Simulation summary

- HfO₂ (hafnia) in Pca2₁, substitutional In impurity at the Hf site (In(Hf)), charge +1, spin 1, about C1 symmetry, nucleus: Hf with 7 O at 2.03 to 2.18 Å, 3.16 Å from the atom with the most spin: DD-PBE0 on HSE06 geometries (remark: a lower, rearranged state exists; the electron may be partly the host's own; the isotropic part lacks core polarization) ¹⁷⁷Hf Fermi contact hyperfine interaction -13.5 MHz, dipolar ¹⁷⁷Hf hyperfine coupling constant T (A∥ = a_iso + 2T) 0.36 MHz